Calculated properties

r²SCAN+rVV10 predicts that a (210) slab of scandium monoantimonide (ScSb) in Pm-3m, No. 221 has a work function of 4.06 eV.